With r²SCAN, we obtain for Bi on C's site in 3C-SiC [F-43m] a number of unpaired electrons in the +2 charge state of 1, a number of unpaired electrons in the +1 charge state of 0.0 and a m<sub>loc</sub>(Bi), q = +2, PAW-sphere projection of 0.29 μ_B. With r²SCAN, we obtain for O_i defect in amorphous In-Ga-Zn oxide, cation ratio In:Ga:Zn = 5:1:6 (at a site where it rests at charge 0 as a peroxide ion, with O bonded to Zn at 2.04 Å, In at 2.22 Å, and O bonded to In at 2.36 Å, In at 2.44 Å, In at 2.47 Å, Fermi level at the conduction band minimum, against ½O2) (remark: a learned potential made the glass; not checked against measurements, and a related check on crystals missed; one site in one model) a formation energy of the defect in the 0 charge state of 0.54 eV. With LAK on r2SCAN geometries, we obtain for an O atom (bonded to 2 In, 1 Ga and 1 Zn; 3.37 Å from the defect) at an O vacancy holding one H (charge +1; as H on metal; the missing O was bonded to 2 In and 1 Ga; nearest metals Ga at 1.9 Å, In at 2.4 Å, In at 2.9 Å, Zn at 3.3 Å and Zn at 4.0 Å) in amorphous InGaZnO4 of low density (4.75 g/cm³) (remark: such values missed their lab check; a learned potential made the glass; the sign means little, as η is near 1) a ¹⁷O quadrupolar coupling constant C_Q of 0.70 MHz. Calculations on XeF2 adsorbed on bare TiN(100) (coverage 0.86 per nm², reacted: split into Xe (on Ti) and 2 × F (on Ti), 2 Xe-F bonds opened) with r2SCAN+rVV10 yield a Bader net charge of the original adsorbate of -1.36 e and a work function change upon adsorption of 0.86 eV.